First-principles data

KRb3Tl4S4 (P3m1)
functional: HSE06
remark: doubtful: it includes the strain energy of another functional's geometry
energy relative to the composition-weighted average of RbTlS and KTlS in their P3m1 forms: 0.666 meV per atom

BaCaAg2Te2F2 (P4mm), at 3 GPa
functional: MN15-L
calculated direct band gap: 1.728 eV